DFT results

Q: What does RPBE//r²SCAN+rVV10 give for the etch step (*O)Si(OH)3 + H2O(g) + H2O(g) → *OH + H2O(g) + Si(OH)4(g) (H2O breaking the last Si-O back bond, with a second H2O as the proton's relay; once the site has reacted with 2 H2O) on α-quartz SiO2(10-10) surface with 7.6 vicinal Si-OH groups per nm² (simulation box with 1.31 nm² in-plane area) (remark: r2SCAN+rVV10 missed its lab check on barriers; a higher saddle may lie on the way; other bonds change too)?
A: The forward barrier from the adsorbed state is 1.57 eV, the ΔETS vs. isolated reactants is 0.96 eV and the backward barrier from the surface-bound products is 1.30 eV.